Simulation summary

| Formula | Symmetry | System | Functional | Remark | Result |
|---|---|---|---|---|---|
| ZnPt2In | Pmm2 | - | BLYP | - | computed electronic band gap 0.0 eV |
| tetragonal CuNiSi2Zr | I-4m2 | -2.4% uniaxial strain along [100] | DFT (PBEsol) | - | DOS within ~0.2 eV of EF 0.287 states/eV per atom; energy difference ΔE with respect to the unstrained lattice 4.792 meV atom⁻¹; uniaxial stress σ (positive in tension) -4.577 GPa |
| monoclinic AlO4W | C2/m | +2% biaxial strain in the (001) plane, other dimensions held | DFT (PBEsol) | - | average of the two in-plane principal stresses (tension taken as positive) 10.91 GPa |
| hexagonal CoRhTa | P63/mmc | -1.5% biaxial strain in the (0001) plane | HSE06 hybrid DFT | - | DOS within ~0.2 eV of EF 0.617 states/eV per atom; energy difference ΔE with respect to the unstrained lattice 11.29 meV atom⁻¹; average of the two in-plane principal stresses (tension taken as positive) -9.305 GPa |
| tetragonal Cu6TaVZn4 | I4/mmm | - | SCAN | doubtful: it includes the strain energy of another functional's geometry | mixing energy relative to TaCu3Zn2 and VCu3Zn2 in the P4/mmm structure -2.008 meV atom⁻¹ |
| BaHgAsH | P4/nmm | -0.5% biaxial strain in the (001) plane | HSE06 hybrid DFT | doubtful: it relaxed to a cell whose proportions differ from the given one's by over 8% | lowest optical-branch frequency at the BZ center (negative for an imaginary mode) -35.99 cm-1 |
| hexagonal O2Si | P6322 | +0.8% uniaxial strain along [0001] | r2SCAN meta-GGA | - | lowest optical-branch frequency at the BZ center (negative for an imaginary mode) 12.87 cm-1 |
| LiAgTa2Se6 | R3 | - | MACE-MPA-0 (machine-learned potential) | without LO-TO splitting | highest Γ-point phonon frequency 257 cm-1 |